Compound	Symmetry	Functional	Shear modulus [GPa]	Young's modulus [GPa]
Cu3O4	C2/m	r2SCAN+U+rVV10	36	98
Cr3MoO6	R3	r2SCAN+U	103	268
TiBBi	Cmcm, no. 63	r²SCAN	30	74
Ti9O17	C2/m, no. 12	r²SCAN	70	185
Y3KS5	Cmcm, no. 63	r2SCAN+rVV10	29	74
V3Sr3Ba2O13	P63/m, no. 176	r2SCAN+U	33	86
Ba3Sr(O2)4	C2/m	r2SCAN+rVV10	43	111
Nb6Sr7O21	R-3, no. 148	r²SCAN	74	189
ReSrO4	I41/a, no. 88	r²SCAN	34	88
PtThGe	F-43m, no. 216	r²SCAN	25	69
cesium nitrate	Pnma, no. 62	r2SCAN+rVV10	11	29
Bi2Sr5Te2	R3, no. 146	r2SCAN+rVV10	20	49